First-principles data

1. Rb3K4LiI8 (R-3m): r2SCAN+rVV10 field gradient Vzz (Rb) 1.11 ×10²¹ V/m², field gradient's asymmetry (Rb) 0.77, quadrupole coupling size (Rb) 3.57 MHz, highest NQR line (Rb) 1.96 MHz, field gradient Vzz (Li) -0.007 ×10²¹ V/m², field gradient's asymmetry (Li) 0.03